hybrid DFT (HSE06) predicts that N-vacancy defect near the interface between Al2O3 and Al0.25Ga0.75N(0001) (1.5 Å into the Al0.25Ga0.75N from interface 1, the Ga face, (0001), of Al0.25Ga0.75N against Al2O3, at a site bonded to 1 Al + 3 Ga, Fermi level at the VBM of Al0.25Ga0.75N, against N2 molecules) (remark: one site in one model; the defect moves or rebonds away from this site; not converged with the cell's size; not checked against measurements) has a ΔHf (q = +3) of -2.93 eV and a ΔHf (q = +2) of -1.27 eV.